HSE06@PBE run on monoclinic Bi2Sb2SeTe5 in #6 finished: calculated direct band gap = 0.448 eV
LDA run on monoclinic palladium diphosphide (PdP2) in #15 finished: formation energy from the elements = -0.51 eV atom⁻¹
PBEsol+D3(BJ) run on argutite (germanium(IV) oxide), neutral V_O, 48-site supercell, μ_O at the O-rich limit (remark: doubtful: it includes the strain energy of another functional's geometry) finished: formation enthalpy = 4.70 eV
RPBE run on atokite (Pd3Sn) finished: formation energy from the elements = -0.49 eV atom⁻¹
PBEsol run on TaMnGe4 in C2/m, (100) surface, 12.2 Å film finished: WF = 4.53 eV
PBEsol run on rhombohedral Sn2SeTe in #166, neutral V_Se, 28-site supercell finished: calculated gap between the highest occupied and lowest unoccupied levels = 0.000 eV
PBEsol run on rhombohedral silver bismuth sulphide (AgBiS2) in #166, (11-20)-oriented surface, 6.2 Å thick film finished: electron affinity χ = 4.51 eV
PBE run on trigonal Cd2SSe in #156, P_Se, substitution level 1/9 (remark: doubtful) finished: total magnetization of the cell = 0.500 μ_B, maximum spin magnetic moment on a single atom = 0.212 μ_B
PBEsol run on Hf2ZrCN in R3m, (11-20) surface, 8.1 Å film finished: WF = 3.43 eV
PBEsol run on rhombohedral MgHgZn3S5 in #160 finished: unit-cell edge length a = 3.885 Å, c-axis length = 48.11 Å, density = 4.605 g/cc, average nearest-neighbor distance ⟨dNN⟩ = 2.350 Å, min. internuclear distance = 2.305 Å
PBE run on rhombohedral AlIr in #166, (11-20)-oriented surface, 7.0 Å thick film (remark: doubtful: it includes the strain energy of another functional's geometry) finished: E_surf = 2.04 J/m^2
PBEsol run on hexagonal Sn3Si3N8 in #174, neutral V_N (next to 2 Si), pure-element reservoirs, 28-atom supercell (remark: doubtful: the cell's symmetry or starting geometry may have kept it from a lower structure) finished: formation enthalpy = 3.03 eV
LDA run on hexagonal WMoSe4 in #187, neutral V_Mo, pure-element reservoirs, 24-atom supercell (remark: doubtful: it includes the strain energy of another functional's geometry) finished: formation enthalpy = 5.45 eV
BLYP run on rhombohedral RuCuAl4 in #166, neutral V_Ru, pure-element reservoirs, 24-atom supercell (remark: doubtful: it includes the strain energy of another functional's geometry) finished: formation enthalpy = 1.49 eV
LDA run on MgIn in P4/mmm, (110) surface, 11.6 Å film finished: WF = 4.21 eV
PBE+D3(BJ) run on trigonal InGa2N3 in #156, neutral V_Ga (site 1 of 4), pure-element reservoirs, 36-atom supercell (remark: doubtful: it includes the strain energy of another functional's geometry) finished: formation enthalpy = 7.34 eV
PBE run on dhcp palladium, neutral V_Pd (site 1 of 2), biaxially strained by +1% in the (0001) plane, cell of 36 atoms (remark: doubtful) finished: DOS near EF (about ±0.4 eV) = 1.686 states/eV per atom
PET-MAD-S 1.6 (machine-learned potential) run on HfZrN2 in P4/mmm, neutral N vacancy (next to 2 Hf and 4 Zr), 32-atom cell, from the pure elements finished: formation enthalpy = 3.13 eV
PBE run on rock-salt HfC in Fm-3m finished: unit-cell edge length a = 4.652 Å, density = 12.57 g/cc, average nearest-neighbor distance ⟨dNN⟩ = 2.326 Å, average bond length from C to its 6 closest atoms = 2.326 Å [lab value: a = 4.64 Å, density 12.76 g/cm³ (cubic, theoretical (fully dense))]
PBE run on monoclinic MgCdZn2O4 in #6, Ag_Cd, substitution level 1/4 finished: unit-cell edge length a = 5.442 Å, lattice parameter b = 3.332 Å, c-axis length = 5.891 Å, mean dopant–neighbour distance over the 4 closest atoms = 2.234 Å, ΔV_atom/V_atom = -0.411 %
PET-OMAD-S (machine-learned potential) run on Ti3CN2 in P-3m1 finished: formation energy from the elements = -1.66 eV atom⁻¹
PET-OMat-S (machine-learned potential) run on tetragonal Pt4SiGe in #141 finished: isotropic shear modulus μ (Hill approximation) = 53.41 GPa, Young's modulus E in the Hill approximation = 146.1 GPa, maximum phonon frequency at Γ (simulation cell) = 362.9 cm-1, E_mix (ref. Pt2Si and Pt2Ge, both I4/mmm) = 9.224 meV per atom
PBE run on stannite Cu2CdGeSe4 in I-42m, (100) surface, 14.3 Å film finished: electron affinity χ = 4.79 eV
PBEsol run on tetragonal In2AlNSb2 in #119 finished: unit-cell edge length a = 4.112 Å, c-axis length = 17.93 Å, density = 5.633 g/cc, average nearest-neighbor distance ⟨dNN⟩ = 2.444 Å, min. internuclear distance = 2.279 Å